r2SCAN on HSE06 geometries predicts that lanthanum substituting for hafnium in zircon-type HfSiO4 (charge +1, spin 1, about C1 symmetry, nucleus: Hf with 8 O at 2.04 to 2.29 Å, 2.08 Å from the atom with the most spin, mean of 2 alike) (remark: the defect's images may have set the spin's place; the isotropic part lacks core polarization) has an A_iso(¹⁷⁷Hf) of -7.95 MHz and a ¹⁷⁷Hf anisotropic hyperfine parameter b (A∥ = a + 2b) of -0.27 MHz.
PBEsol on r2SCAN geometries gives the recoil ejection of Mo from the surface of clean Mo(100) + 10.1 F/nm² (kick along the outward normal to the Mo atom, which has 9 Mo-Mo and 2 Mo-F bonds to the surface and lies 1.43 Å below the highest atom, 0.79 nm² cell at 0 K) (remark: the same calculation in r2SCAN missed its lab check on differences between elements' cohesive energies) a single-point removal energy of neutral Mo with no geometry optimization of 9.64 eV.
rev-vdW-DF2 gives the band of the antisymmetric C-H stretch of CH2 bonded to two C (mixed with the antisymmetric C-H stretch of CH2 bonded to C and Si; antisymmetric C-H stretch of CH3 bonded to C; one mode per cell) at the reacting site after the step O-H* + O-Si(nPr)Cl2* → (O)2Si(nPr)Cl* + HCl (earlier: Si(nPr)Cl3 binds at O-H and loses Cl as HCl) on amorphous SiO2 with 4.1 OH/nm² (1.5 nm² cell) (remark: one small patch, and a learned potential made the glass; the product may have lower forms) a ⟨d⟩ of the stretching bonds of 1.104 Å.
r2SCAN on HSE06 geometries gives a complex of scandium substituting for magnesium and titanium substituting for magnesium in rock salt MgO (charge +1, spin 1, about C2v symmetry, nucleus: Ti with 6 O at 2.13 to 2.16 Å, part of the defect and with the most spin) (remark: transition-metal guests' couplings missed their lab check; much of the isotropic part may be the PAW potential's error; the orbital term is left out, and may be large; in a test radical the isotropic part was over 25% off the all-electron value) an isotropic hyperfine parameter a for ⁴⁷Ti of 17.7 MHz.
rev-vdW-DF2 predicts that the transition state for diffusion of B into the TiN(100) surface (1.4 B atoms/nm², between its most stable site on the surface and that up to 2.15 Å deep) (remark: magnetic, but relaxed without spin; the highest saddle may be that of a move along the surface; the saddle leads to a state with a displaced host atom) has a B vib. freq. (fixed host, lower of 2 modes ⊥ to path) of 728 cm⁻¹ and a wavenumber ν̃ of the higher of two localised B modes across the path in a static lattice of 769 cm⁻¹.
PBEsol ΔSCF on r2SCAN+rVV10 geometries gives a C atom (in C4H10O2Si; bonded to 2 H, O and C; one of 2 alike) of the adsorbed product of the step O-H* + O-Si(OEt)3* → (O)2Si(OEt)2* + EtOH (earlier: Si(OEt)4 binds at O-H and loses OEt as EtOH) on α-Al2O3 (0001) (hydroxylated, bridging OH: 15.3 nm⁻²) (coverage 0.73 per nm²) (remark: not checked against measurements; the product may have lower forms) a ΔBE C 1s vs. C bonded to 2 H, O and C in Si(OEt)4(g) of -0.90 eV.
LAK on r2SCAN geometries predicts that Si3Ge in the P-4m2 structure with 6.25% substitution of Ge by O (7.5×10²⁰ cm⁻³) (ordered alloy, periodic array of neutral dopants, at the undoped r2SCAN lattice, site symmetry mm2, no spin-orbit coupling) (remark: not checked against measurements) has a shift of the valence band maximum on doping, referenced to the host atomic cores of -0.173 eV, a spectral weight PKm(k) of the valence band edge state of 74 %, an O character of the VBM of 1.9 %, a shift of the conduction band minimum on doping, referenced to the host atomic cores of 0.198 eV, a retained spectral weight at the conduction band minimum (CBM) of 85 % and an O-projected weight of the conduction-band edge of 3.0 %.
rev-vdW-DF2 with HSE06 band edges predicts that antimony substituting for sulfur in ordered ZnSe0.25S0.75 (space group P-43m, No. 215) (an ordered alloy, with the pure elements as reservoirs) (remark: not checked against measurements) has a defect formation energy with EF halfway between the VBM and CBM of 3.16 eV and a q minimizing the formation energy E_f(q) at EF = Eg/2 above the VBM of -1 e.